We ran HISS on the N_O defect in melt-quenched amorphous InGaZnO4 (quench rate: 270 K/ps) (oxygen site, nearest neighbors in the defect-free cell: Ga 1.84 Å, Zn 2.05 Å, In 2.14 Å, Zn 2.18 Å) (remark: a learned potential made the glass; not checked against measurements, and a related check on crystals missed; a single hole may be bound too weakly; one site in one model) and found that its donor ionization energy (+/0) is 1.93 eV, its acceptor level (0/-) below Ec is 1.50 eV, its donor level (+/0) above Ev is 1.32 eV and its acceptor ionization energy (0/-) is 1.75 eV.